Computed values

clean tungsten (110) surface, full inhibitor layer of isopropanol (bound by iPrOH → C3H7O* + ½ H2), surface cell area 1.48 nm², 4.0 molecules nm⁻² / r2SCAN+rVV10 / work function: 2.80 eV
amorphous HfO2 film surface with an areal OH density of 6.7/nm², tetrakis(tert-butoxo)hafnium adsorbed on a full inhibitor layer of trimethoxy(propyl)silane (bound by Si(nPr)(OMe)3 + H* → SiC5H13O2* + CH4O; 2.5 per nm²), less one molecule per cell,, 1.19 nm² surface unit cell, gas-phase pressure of 10 Pa / transition-state theory on optB88-vdW//r2SCAN+rVV10 (remark: not checked against measurements; crowded by its periodic images; one patch of a glass that a learned potential made; with estimated vibrations) / log10(θ) at adsorption-desorption equilibrium for the intact molecule, 250 °C, reactions ignored: -2.6
gaseous B(SH)3, name: tris(sulfanyl)borane / ωB97M-V//ωB97X-D3(BJ) (remark: not checked against measurements; the ion is at best metastable) / EA_adiab: -0.16 eV / VDE of the anion: 0.87 eV
4H-silicon carbide, magnesium dopant on a silicon site (Mg_Si), ground-state configuration in each charge state / r2SCAN (remark: not checked against measurements) / relaxation volume for q = -2, EF at the VBM: 8.0 Å3 / relaxation volume for q = -2, EF at the CBM: 7.2 Å3 / dE_f/dε_∥ ((001) biaxial strain, tension positive, charge state -2, EF = E_VBM): -156 meV/% / linear coefficient of E_f(ε) for uniaxial stress in the [100] direction, ε > 0 in tension, charge state -2, εF at the VBM: -62 meV/%
reaction RuF2(NH2)(g) + e⁻ → RuF2⁻(g) + NH2(g) / PBE0-D3(BJ)//ωB97X-D3(BJ) (remark: not checked against measurements; a ground state's spin is unsure) / thermochemical threshold at 0 K: 0.25 eV
gas-phase electron-impact dissociative ionization e + SiF2Cl2 → SiF2Cl⁺ + Cl + 2e / ωB97M-V//ωB97X-D3(BJ) (remark: not checked against measurements) / thermochemical threshold at 0 K: 13.44 eV
gas-phase dissociative attachment (e + GeH2(NH2) → NH2⁻ + GeH2) / ωB97M-V//ωB97X-D3(BJ) (remark: not checked against measurements) / thermochemical threshold at 0 K: 1.81 eV
an isolated pair of neutral P and Ru atoms, lowest electronic state found, relative to the separate atoms / scalar-relativistic MP2 (remark: not checked against measurements) / interatomic potential energy U(r) at r = 1.1 Å: 59.55 eV / interatomic potential energy U(r) at r = 1.2 Å: 35.01 eV / interatomic potential energy U(r) at r = 1.3 Å: 19.69 eV / interatomic potential energy U(r) at r = 1.4 Å: 10.01 eV / interatomic potential energy U(r) at r = 1.5 Å: 3.861 eV / interatomic potential energy U(r) at r = 1.6 Å: 0.102 eV
the aqueous cleavage of the In-N bond of In(OH)F(H2O)-NHIn(OH)2(H2O) (a cluster model of InN) by HCl, 3 further explicit waters, etchant at 1 mol/L, its parts already together, a path on which the metal first binds the new group / PBE0-D3(BJ)/SMD//B3LYP-D4 (remark: this method missed its lab check; the change with temperature is unreliable; the metal has fewer neighbors than in many solids, so may react far more easily than its film; the metal may hold too few waters; ωB97M-V's barriers on metals are below measured ones; forms with a further bridge, which can be much lower, were left out) / lg(k/s⁻¹) per bond from Eyring theory at 80 °C and c(preassociated etchant) = 1 mol/L: 3.0
amorphous ternary oxide containing indium and zinc in a mole ratio of 1 to 3, O atom (bonded to 1 In and 3 Zn; 3.32 Å from the defect) at an O vacancy holding one H (charge -1; as H on metal; the missing O was bonded to 3 In and 1 Zn; nearest metals In at 1.7 Å, Zn at 2.0 Å, Zn at 2.2 Å, Zn at 2.7 Å and Zn at 3.0 Å) / r2SCAN (remark: such values missed their lab check; a learned potential made the glass; it may ionize in a larger cell; metals trap two of the electrons, and in HSE06 such forms are almost never as stable as charge +1) / ¹⁷O NMR quadrupolar coupling parameter C_Q: 3.14 MHz / ηQ: 0.85
antipolar orthorhombic (Pbca) HfO2 with La on 3.12% of the cation sites and F on 1.56% of the anion sites, stress-free, one quasi-random Hf31LaO63F cell / r2SCAN (remark: not checked against measurements) / energy difference from the polar Pca2_1 phase, E − E(Pca2_1): -15.1 meV per formula unit
first transition state in the aqueous cleavage of the Si-O bond of Si(OH)2F-OSi(OH)3 (a cluster model of SiO2) by NH2OH (by its O), 3 further explicit waters, etchant at 1 mol/L, associative path; at this point: Si-O forms / ωB97M-V/SMD//B3LYP-D4 / Wiberg index of the scissile Si–O bond to the leaving group: 0.72 / intrinsic atomic orbital (IAO) charge on the Si center: 1.96 e / IAO partial charge of the leaving oxygen atom: -1.02 e / WBI of the forming Si–O bond: 0.21
reaction Rh(C2H4)2(Cp)* + O* → Rh(C2H4)2* + cyclo[CH(O)CHCHCHCH]* on Rh(211) / harmonic transition-state theory on RPBE//rev-vdW-DF2 (remark: the barrier may be far too high, as the path may not begin at the reactant's lowest pose; only an estimate, as no saddle converged) / log10 of the site-normalized forward rate constant in s⁻¹ at unit coverages, 200 °C: 8.0 / log10 of the site-normalized forward rate constant in s⁻¹ at unit coverages, 300 °C: 9.0 / log10 of the site-normalized forward rate constant in s⁻¹ at unit coverages, 400 °C: 9.7
Si–O bond cleavage in Si(OSiH3)2(OH)-OSiH3 (a cluster model of SiO2) by H3PO4 together with H3O⁺ in aqueous solution, associative reaction path, 1 M etchant as a preformed complex, 3 added explicit waters / PBE0-D3(BJ)/SMD//B3LYP-D4 (remark: this method missed its lab check) / Gibbs free energy of the reactant complex relative to the separated reactants at 25 °C: 21.1 kJ/mol / ΔG of TS1 for Si-O bond formation at 25 °C with respect to the separate reactants: 55.8 kJ/mol / relative free energy ΔG of the adduct IM1 at 25 °C (separated reactants taken as zero): 46.9 kJ/mol / Gibbs free energy change from the isolated reactants to the second transition state (hydrogen transfer) at 25 °C: 68.6 kJ/mol / Gibbs free energy of the second intermediate (adduct) relative to the separated reactants at 25 °C: 66.1 kJ/mol / Gibbs free energy of the third intermediate (adduct) relative to the separated reactants at 25 °C: 63.8 kJ/mol
second transition state in the aqueous cleavage of the Si-Sb bond of SiH2(OH)-SbH2 (a cluster model of antimony-doped silicon) by HF2⁻, 3 further explicit waters, etchant at 1 mol/L, associative path; at this point: Si-Sb breaks and H transfer / B3LYP-D4/C-PCM / Si–Sb(leaving group) distance: 3.334 Å / magnitude of the imaginary vibrational frequency: 53 cm⁻¹
RhAl thermal ALD on Al/Rh-terminated RhAl(110) using Rh(CH2CHCH2)3 followed by Al(CH3CH(CH2)CH3)3, doses: 10 Pa for 2 s then 100 Pa for 10 s, with 5 s purges / a mean-field microkinetic model on rev-vdW-DF2 (worse than guessing on published processes) (remark: this model missed its lab check; the model has no sink for the precursor's carbon, so any that stays limits growth; no growth of RhAl, with solid C favoured; that may be false, as this functional puts deposition too far uphill) / net areal density of Al atoms added per cycle at 100 °C: 0.00 atoms/nm² / net areal density of Rh atoms added per cycle at 100 °C: 0.00 atoms/nm²
atomic F adsorbed on clean Pd(111), adsorbate loading of 0.95 per nm² / rev-vdW-DF2 / shortest F(adsorbate)-Pd(surface) bond length: 2.25 Å
hexagonal dinickel phosphide / r2SCAN+rVV10//rev-vdW-DF2 (remark: not checked against measurements) / ΔGf(200 °C) in the harmonic approximation, relative to solid Ni and black P: -0.517 eV/atom / ΔGf(300 °C) in the harmonic approximation, relative to solid Ni and black P: -0.519 eV/atom / ΔGf(400 °C) in the harmonic approximation, relative to solid Ni and black P: -0.522 eV/atom
wurtzite Al0.67Sc0.33N doped with 16.7% Y on the cation sites, (0001) film, εxx = εyy = -2%, single SQS cell (Al24Sc16Y8N48), single ferroelectric domain / PBEsol (remark: not checked against measurements) / C11: 250 GPa / C12: 151 GPa / C13: 131 GPa / C33: 177 GPa / C44: 76 GPa
beta-Si3N4 (0001) surface, 6.0 NH2/nm² + 6.0 NH/nm², reaction Hf-N-H* + AlMe3 → Hf-N-AlMe2* + CH4 (next cycle's ligand exchange; following N-H* + HfCl4 → N-HfCl3* + HCl and then N-HfCl3* + NH3 → N-HfCl2(NH2)* + HCl and then N-HfCl2(NH2)* + NH3 → N-HfCl(NH2)2* + HCl and then N-HfCl(NH2)2* + NH3 → N-Hf(NH2)3* + HCl; the grafted Hf is bonded to one N and two NH2 of the surface), 1.50 nm² supercell / transition-state theory on ωB97M-V//r2SCAN+rVV10 (remark: r2SCAN+rVV10 missed its lab check on barriers) / base-10 logarithm of the rate constant (s⁻¹) at 100 °C, with the adsorbed state as the initial state: -5.2 / base-10 logarithm of the rate constant (s⁻¹) at 200 °C, with the adsorbed state as the initial state: -1.5 / base-10 logarithm of the rate constant (s⁻¹) at 300 °C, with the adsorbed state as the initial state: 1.0 / base-10 logarithm of the rate constant (s⁻¹) at 400 °C, with the adsorbed state as the initial state: 2.7
0.25 ML O(hcp)/Ru(0001)-(2×2), surface Ru atom (bonded to 9 Ru, and to Cl and Ti of the adsorbate; 1.2 Å below the adsorbate-free surface's top heavy atom) beside intact adsorbed TiCl4, coverage = 0.99/nm2 / r2SCAN+rVV10 (remark: partly dissociated, with a bond stretched by over 18%; at best metastable, as a reacted form is lower; a bond of the surface opens) / min. Ru-Ru bond distance: 2.57 Å / largest bonded Ru–Ru distance: 2.83 Å / Ru–Cl(ads) bond length: 2.45 Å / Ru–Ti(ads) bond length: 3.00 Å
fcc-Ir(100) + 1 Cl adatom/cell, surface cell area 118 Å² / r2SCAN (remark: not checked against measurements) / k∥-conserving fraction of electron reflection: 0.84 / fraction of electrons undergoing interband reflection: 0.21
gaseous AlCl3⁻, doublet, anion of: aluminium trichloride / ωB97X-D3(BJ) / harmonic frequency ω_1 (of 6 modes, lowest first): 126 cm⁻¹ / harmonic frequency ω_2 (of 6 modes, lowest first): 126 cm⁻¹ / harmonic frequency ω_3 (of 6 modes, lowest first): 192 cm⁻¹ / harmonic frequency ω_4 (of 6 modes, lowest first): 386 cm⁻¹ / harmonic frequency ω_5 (of 6 modes, lowest first): 455 cm⁻¹ / harmonic frequency ω_6 (of 6 modes, lowest first): 456 cm⁻¹
an isolated pair of neutral P and Ag atoms, lowest electronic state found, spin-unrestricted / scalar-relativistic MP2 (remark: unlike r2SCAN's) / Nα − Nβ at R = 0.8 Å: 0.00
amorphous multicomponent oxide with In, Ga and Zn cations in a mole ratio of 1:4:1, O atom (bonded to 1 In and 2 Ga; 3.43 Å from the defect) at an O vacancy holding two H (charge +2; as one H on metal and a hydroxyl; the missing O was bonded to 3 Ga; nearest metals Ga at 1.8 Å, Ga at 2.4 Å, Ga at 2.8 Å, Ga at 2.9 Å and Ga at 3.1 Å) / r2SCAN (remark: such values missed their lab check; a learned potential made the glass; the sign means little, as η is near 1) / ¹⁷O NMR quadrupolar coupling parameter C_Q: 4.42 MHz / ηQ: 0.98
[Au(NO3)(H2O)3]²⁺(aq), square planar, singlet, ligand bound by 1 O; ligand, in any protonation state: nitrate / ωB97M-V/SMD//B3LYP-D4 with no outer waters / Wiberg bond order of the Au–O bond to the ligand: 0.51 / minimum gold–water Wiberg bond index: 0.35 / largest Wiberg index between gold and any aqua ligand: 0.39
Cr5B3 (I4/mcm, No. 140), r2SCAN-relaxed structure / HSE06 + Boltzmann transport with a constant mean free path (remark: the same calculation in r2SCAN missed its lab check) / apparent carrier conc. n_Hall at 295 K (from magnitude of avg. RH): 3.16 ×10²² cm⁻³ / Hall mobility per nm of mean free path at 295 K: 2.13 cm²/Vs
InGaZnO4 (IGZO) (P2/m, No. 10), pair made of an aluminum dopant on a gallium site and a lithium dopant on a zinc site (Al_Ga–Li_Zn), Ga and Zn ordered in rows, charge -1, atom: Li with 5 O at 1.95 to 2.47 Å, part of the defect / HSE06 ΔSCF on r2SCAN geometries (remark: such values missed their lab check, which had only other elements) / Li 1s core-level binding energy shift relative to substitutional Li on the Zn site in charge state -1: 0.02 eV
ZrN (zirconium nitride) (Fm-3m, No. 225), aluminum diffusing by the vacancy mechanism, occupying the N lattice site, associated with a missing N atom / RPBE on r2SCAN geometries (remark: not checked against measurements; activation energies built on it missed their lab check) / migration barrier in all three dimensions: 2.43 eV / highest transition-state energy among the impurity hops, referenced to the ground-state impurity–vacancy complex: 2.43 eV
amorphous SiO2 with 4.1 OH per nm², dichlorobis(cyclopentadienyl)hafnium adsorbed on a full inhibitor layer of (dimethylamino)trimethylsilane (bound by SiMe3(NMe2) + H* → SiC3H9* + C2H7N; 2.8 per nm²), 1.45 nm² cell / r2SCAN+rVV10 (remark: one patch of a glass that a learned potential made; the slab has a lower form) / shortest distance from the molecule's Cl to an inhibitor's H: 2.82 Å / vertical distance of the precursor's Hf above the undisturbed layer's highest heavy atom: 2.1 Å / Q_Bader(adsorbate): 0.01 e
diamond-cubic germanium (Fd-3m, No. 227), pair made of substitutional nitrogen and a hydrogen interstitial defect (N_Ge–H_i), ground-state configuration in each charge state / r2SCAN / relaxation volume for q = -1, EF at the VBM: -4.8 Å3 / relaxation volume for q = -1, EF at the CBM: -12.3 Å3
Ru2Si (Pnma, No. 62), Ru excess of 0.2 at.% / RPBE + dilute-defect thermodynamics (remark: the same calculation in r2SCAN missed its lab check on diffusion in compounds; a lower path may exist) / Arrhenius activation energy of Da for the Ru antisite-vacancy pair at 300 °C, including defect formation and migration: 4.78 eV / Arrhenius activation energy of Da for the Si antisite-vacancy pair at 300 °C, including defect formation and migration: 4.86 eV / total effective activation energy along a for diffusion by vacancy pairs (divacancies) at 300 °C, formation plus migration: 4.82 eV / effective activation energy for Ru interstitial-mediated diffusion along the a axis at 300 °C (formation + migration): 4.15 eV / effective activation energy for Si interstitial-mediated diffusion along the a axis at 300 °C (formation + migration): 4.41 eV